Simulation summary

When Rb$_{2}$SnPbAsBi (space group P3m1) (P3m1 order with 50% unlike pairs) is calculated with DFT-HSE06, the theoretical density is 5.633 g/cm³, the ⟨d$_{NN}$⟩ is 3.123 Å, the a is 8.873 Å and the cell length c is 13.50 Å.
We ran DFT-r2SCAN on LaNiBi$_{2}$ (space group P4/nmm) and found that its theoretical density is 9.698 g/cm³, its ⟨d$_{NN}$⟩ is 2.949 Å, its a is 4.585 Å, its cell length c is 10.03 Å and its average distance from the Bi site to the atoms in its nearest-neighbour shell is 3.139 Å.
When Zn$_{6}$SSe$_{2}$Te$_{3}$ (space group Pmm2) is calculated with DFT-PBEsol, the theoretical density is 5.453 g/cm³, the ⟨d$_{NN}$⟩ is 2.465 Å, the a is 4.119 Å, the b is 12.35 Å, the cell length c is 5.774 Å and the average of the 4 shortest interatomic distances from the Zn site is 2.518 Å.
We ran DFT-r2SCAN on pyrite-type PbO$_{2}$ (+4.5% uniaxial strain along [001]) and found that its theoretical density is 10.07 g/cm³, its ⟨d$_{NN}$⟩ is 2.175 Å, its distance from oxygen to the closest atom in its first coordination shell is 2.175 Å, its distance from oxygen to the furthest atom in its first coordination sphere is 2.252 Å and its average Poisson strain is -1.453 %. Experiment gives unstrained PbO2 (phase not stated) a density of 9375 kg/m³ (tetragonal).
We ran DFT-r2SCAN on HfAuZn$_{4}$ (space group F$\bar{4}$3m) and found that its theoretical density is 11.27 g/cm³, its ⟨d$_{NN}$⟩ is 2.684 Å, its a is 7.215 Å and its average of the 6 shortest interatomic distances from the Zn site is 2.551 Å.
When ScPdNiGa (space group F$\bar{4}$3m) is calculated with DFT-r2SCAN, the theoretical density is 7.851 g/cm³, the ⟨d$_{NN}$⟩ is 2.679 Å, the a is 6.186 Å and the average of the 8 shortest interatomic distances from the Sc site is 2.679 Å.
When MnCo$_{2}$Sn (space group Fm$\bar{3}$m) (+3% uniaxial strain along [110]) is calculated with DFT-PBEsol, the theoretical density is 9.302 g/cm³, the ⟨d$_{NN}$⟩ is 2.539 Å, the distance from manganese to the closest atom in its first coordination shell is 2.535 Å, the distance from manganese to the furthest atom in its first coordination sphere is 2.599 Å and the average Poisson strain is -0.809 %.
We ran DFT-r2SCAN on TiAu$_{3}$ (space group Pmmn) and found that its theoretical density is 15.66 g/cm³, its ⟨d$_{NN}$⟩ is 2.794 Å, its a is 4.733 Å, its b is 5.906 Å, its cell length c is 4.846 Å and its average of the 12 shortest interatomic distances from the Au site is 2.886 Å.
We ran DFT-r2SCAN on VNbO$_{4}$ (space group I$\bar{4}$m2) and found that its theoretical density is 4.731 g/cm³, its ⟨d$_{NN}$⟩ is 1.978 Å, its a is 3.879 Å, its cell length c is 9.695 Å and its shortest V–X distance (X any atom) is 1.984 Å.
When NbCoAl$_{5}$ (space group P4/mmm) is calculated with DFT-r2SCAN, the theoretical density is 4.492 g/cm³, the ⟨d$_{NN}$⟩ is 2.515 Å, the a is 4.030 Å, the cell length c is 6.526 Å and the average of the 12 shortest interatomic distances from the Nb site is 2.829 Å.
We ran r²SCAN+D3(BJ) on CSe2 (space group Pbcn) and found that its theoretical density is 3.168 g/cm³, its ⟨d$_{NN}$⟩ is 1.691 Å, its a is 6.106 Å, its b is 7.996 Å, its cell length c is 7.299 Å and its average distance from the Se site to the atoms in its nearest-neighbour shell is 1.691 Å.
When Hf$_{15}$Ru (space group Pm$\bar{3}$m) is calculated with DFT-r2SCAN, the theoretical density is 13.44 g/cm³, the ⟨d$_{NN}$⟩ is 2.910 Å, the a is 7.002 Å and the average distance from the Hf site to the atoms in its nearest-neighbour shell is 3.183 Å.
When UMo$_{4}$C$_{4}$ (space group I4/m) is calculated with DFT-PBEsol, the theoretical density is 10.42 g/cm³, the ⟨d$_{NN}$⟩ is 2.130 Å, the a is 8.330 Å, the cell length c is 3.077 Å and the average of the 4 shortest interatomic distances from the Mo site is 2.094 Å.
When MgAlInGeO$_{6}$ (space group R3) is calculated with DFT-HSE06, the theoretical density is 5.517 g/cm³, the ⟨d$_{NN}$⟩ is 1.914 Å, the a is 5.008 Å, the cell length c is 13.92 Å and the average of the 6 shortest interatomic distances from the Ge site is 1.904 Å.
We ran r²SCAN+rVV10 on Ti$_{2}$MoTe$_{6}$ (space group P$\bar{6}$m2) and found that its theoretical density is 6.291 g/cm³, its ⟨d$_{NN}$⟩ is 2.766 Å, its a is 3.679 Å, its cell length c is 21.55 Å and its average of the 6 shortest interatomic distances from the Ti site is 2.774 Å.
When Fe$_{3}$Pd$_{3}$Mn$_{2}$ (space group Pmmm) is calculated with DFT-PBEsol (remark: not the ground state), the theoretical density is 9.342 g/cm³, the ⟨d$_{NN}$⟩ is 2.600 Å, the a is 3.588 Å, the b is 3.763 Å, the cell length c is 7.856 Å and the average of the 12 shortest interatomic distances from the Mn site is 2.660 Å.
We ran DFT-PBEsol on ZrCo3Al2 (space group P4/mmm) and found that its theoretical density is 7.051 g/cm³, its ⟨d$_{NN}$⟩ is 2.502 Å, its a is 2.863 Å, its cell length c is 9.250 Å and its average of the 8 shortest interatomic distances from the Zr site is 2.712 Å.
We ran r²SCAN+D3(BJ) on PbH$_{3}$BrClF (space group Pnma) and found that its theoretical density is 3.891 g/cm³, its ⟨d$_{NN}$⟩ is 1.929 Å, its a is 10.62 Å, its b is 6.938 Å, its cell length c is 7.984 Å and its average of the 3 shortest interatomic distances from the Pb site is 1.737 Å.
We ran DFT-r2SCAN on ordered Ta$_{0.5}$Nb$_{0.5}$WSi$_{2}$C$_{4}$ (space group Cm) and found that its theoretical density is 7.436 g/cm³, its ⟨d$_{NN}$⟩ is 1.940 Å, its a is 22.77 Å, its b is 3.149 Å, its cell length c is 5.453 Å and its β angle of the conventional unit cell is 103.8 deg.
When PbSn2ZnSe4 (space group Pmm2) is calculated with DFT-r2SCAN, the theoretical density is 6.382 g/cm³, the ⟨d$_{NN}$⟩ is 2.776 Å, the a is 4.129 Å, the b is 5.967 Å, the cell length c is 8.723 Å and the average distance from the Se site to the atoms in its nearest-neighbour shell is 2.955 Å.
We ran DFT-HSE06 on BaSr2MgBi2O (space group I4mm) and found that its theoretical density is 5.654 g/cm³, its ⟨d$_{NN}$⟩ is 2.739 Å, its a is 4.922 Å, its cell length c is 18.69 Å and its average distance from the Bi site to the atoms in its nearest-neighbour shell is 3.640 Å.
When Co$_{3}$In$_{2}$B$_{2}$ (space group Cmmm) is calculated with DFT-PBEsol, the theoretical density is 8.908 g/cm³, the ⟨d$_{NN}$⟩ is 2.198 Å, the a is 2.978 Å, the b is 18.70 Å, the cell length c is 2.865 Å and the average of the 14 shortest interatomic distances from the In site is 2.832 Å.
When ZrCr$_{4}$Co (space group P4/mmm) is calculated with DFT-r2SCAN (remark: doubtful), the theoretical density is 6.980 g/cm³, the ⟨d$_{NN}$⟩ is 2.594 Å, the a is 3.001 Å, the cell length c is 9.458 Å and the average of the 13 shortest interatomic distances from the Cr site is 2.752 Å.
We ran DFT-PBEsol on Fe2Co3Mn4 (space group C2/m) (remark: doubtful) and found that its theoretical density is 9.251 g/cm³, its ⟨d$_{NN}$⟩ is 2.407 Å, its a is 7.684 Å, its b is 3.442 Å, its cell length c is 7.280 Å and its β angle of the conventional unit cell is 108.6 deg.
When V$_{2}$MoGe$_{2}$ (space group P4/mbm) is calculated with DFT-r2SCAN, the theoretical density is 7.938 g/cm³, the ⟨d$_{NN}$⟩ is 2.505 Å, the a is 6.588 Å, the cell length c is 3.307 Å and the average of the 6 shortest interatomic distances from the V site is 2.553 Å.
We ran HSE06+D3 on ordered PSe$_{1.5}$S$_{0.5}$ (space group Cm) and found that its theoretical density is 3.913 g/cm³, its ⟨d$_{NN}$⟩ is 2.224 Å, its a is 14.67 Å, its b is 3.654 Å, its cell length c is 12.15 Å and its β angle of the conventional unit cell is 120.4 deg.
We ran DFT-r2SCAN on BaCuTeO6 (space group P-31m) and found that its theoretical density is 5.097 g/cm³, its ⟨d$_{NN}$⟩ is 2.010 Å, its a is 5.285 Å and its cell length c is 11.44 Å.
We ran DFT-r2SCAN on YTiAu$_{6}$ (space group P1) (P1 order with 50% unlike pairs) and found that its theoretical density is 14.90 g/cm³, its ⟨d$_{NN}$⟩ is 2.824 Å, its a is 6.937 Å, its b is 7.773 Å and its cell length c is 9.272 Å.
We ran DFT-r2SCAN on MgAl$_{2}$Ga (space group I$\bar{4}$m2) and found that its theoretical density is 3.563 g/cm³, its ⟨d$_{NN}$⟩ is 2.897 Å, its a is 4.096 Å, its cell length c is 8.221 Å and its average of the 12 shortest interatomic distances from the Al site is 2.900 Å.
We ran DFT-r2SCAN on Mn4GaIn (space group Cmmm) and found that its theoretical density is 8.816 g/cm³, its ⟨d$_{NN}$⟩ is 2.441 Å, its a is 3.881 Å, its cell length c is 3.878 Å and its average of the 14 shortest interatomic distances from the In site is 2.790 Å.
When La4RhLi2In (space group R-3m) is calculated with DFT-r2SCAN, the theoretical density is 5.943 g/cm³, the ⟨d$_{NN}$⟩ is 3.089 Å, the a is 5.415 Å, the cell length c is 25.99 Å and the average of the 14 shortest interatomic distances from the Li site is 3.549 Å.
We ran DFT-HSE06 on Cs$_{2}$YScSe$_{4}$ (space group P$\bar{3}$m1) and found that its theoretical density is 4.822 g/cm³, its ⟨d$_{NN}$⟩ is 3.009 Å, its a is 4.146 Å, its cell length c is 16.55 Å and its average of the 3 shortest interatomic distances from the Se site is 2.826 Å.